compound & space group & case & theory & net magnetic moment μ [μB/atom] \\
\hline
intermetallic MnFe7 (100) surface & No. 65 & 6.9 Å film & HSE12s & 3.17 \\